optB88-vdW//rev-vdW-DF2 gives SiH₃SiH₂SiH₂ adsorbed on Si-terminated C54 TiSi₂(111) with 8.8 × 10¹⁴ atoms/cm² of predeposited Si (supercell area of 1.36 nm²) (remark: the same calculation in rev-vdW-DF2 missed its lab check on clean surfaces) a formation energy (reference species: SiH₄(g), H₂(g)) of -0.76 eV and a coverage-induced change in adsorption energy from the clean surface (positive if weaker) of -0.16 eV.
HISS predicts that Cl on O's site in amorphous In2O3 (at an O site originally bonded to In at 2.09 Å, In at 2.14 Å, In at 2.21 Å, In at 2.27 Å, Fermi level at the conduction band minimum, against ½Cl2 and ½O2) (remark: a learned potential made the glass; not checked against measurements; one site in one model; a lower form of another sort isn't counted) has a formation energy in charge state +1 of 2.09 eV.
rev-vdW-DF2 predicts that cyclo[C(CH2CH3)(SiH2)CHCHCHCH] adsorbed on Si-terminated CoSi2(111) (remark: this method missed its lab check) has an E_form (ref. CH₄(g), SiH₄(g), H₂(g)) of 5.92 eV.
rev-vdW-DF2 predicts that SiH₃ adsorbed on Br-precovered Mo(110) with 6.2 Br atoms per nm² (supercell area of 1.12 nm²) (remark: this method missed its lab check on clean surfaces; an adsorbed state may be short-lived) has a formation energy (reference species: SiH₄(g), H₂(g)) of -1.44 eV and a coverage-induced change in adsorption energy from the clean surface (positive if weaker) of 0.68 eV.
RPBE//rev-vdW-DF2 predicts that CH₃C(CH₃)NC(CH₃)N on the (111) surface of copper (remark: the same calculation in rev-vdW-DF2 missed its lab check) has an E_form (ref. CH₄(g), NH₃(g), H₂(g)) of 7.19 eV.
DFT-HSE06 predicts that Cl interstitial in amorphous In-Ga-Zn-O (In:Ga:Zn = 1:4:1) (at a site where it rests at charge -1 as a chloride ion, with Cl bonded to Ga at 2.29 Å, Fermi level at the conduction band minimum, against ½Cl2) (remark: a learned potential made the glass; not checked against measurements; one site in one model) has a formation energy in charge state -1 of -0.68 eV.
rev-vdW-DF2 gives CH3CH2C adsorbed on Ru(10-15) (remark: this method missed its lab check) a formation energy (reference species: CH₄(g), H₂(g)) of 1.44 eV.
DD-PBE0 predicts that F on O's site in amorphous In-Ga-Zn oxide (In:Ga:Zn = 1:1:4) (at an O site originally bonded to Zn at 1.97 Å, Zn at 1.97 Å, In at 2.08 Å, In at 2.48 Å, Fermi level at the conduction band minimum, against ½F2 and ½O2) (remark: a learned potential made the glass; not checked against measurements; one site in one model) has a formation energy in charge state +1 of -0.85 eV and a formation energy in charge state -1 of 0.21 eV.
r2SCAN+rVV10//rev-vdW-DF2 gives the cyclo[CCCCHCHCH] surface species on iridium (111) (remark: the same calculation in rev-vdW-DF2 missed its lab check) a formation energy (reference species: CH₄(g), H₂(g)) of 7.83 eV.
DD-PBE0 gives F interstitial in amorphous In-Ga-Zn-O (In:Ga:Zn = 1:2:1) (site where it relaxes to a fluoride ion in charge state -1, d(F–Zn) = 1.98, 2.10 Å, d(F–Ga) = 1.99 Å, EF = E_CBM, μ_F = ½E(F₂)) (remark: a learned potential made the glass; not checked against measurements; one site in one model) a formation energy in charge state -1 of -3.73 eV.
HSE06 (relaxed in HSE06) gives one absorbed water molecule (undissociated or split into a hydroxyl pair) in an amorphous oxide with cation ratio In:Ga:Zn = 5:1:6 (at a site beside a void where it rests at charge 0 as two hydroxyls, with O bonded to In at 2.16 Å, In at 2.23 Å, Zn at 2.42 Å, and O bonded to In at 2.17 Å, Zn at 2.19 Å, In at 2.25 Å, Fermi level at the conduction band minimum, against water vapour) (remark: a learned potential made the glass; not checked against measurements, and a related check on crystals missed; without dispersion; one site in one model) a formation energy in charge state 0 of -0.74 eV.
r2SCAN+rVV10//rev-vdW-DF2 predicts that Ti(NH2)Cl2 adsorbed on N/Ti-terminated TiN(100) (remark: the same calculation in rev-vdW-DF2 missed its lab check) has a formation energy ΔEf with respect to solid titanium and gaseous HCl, NH₃ and H₂ of -5.69 eV.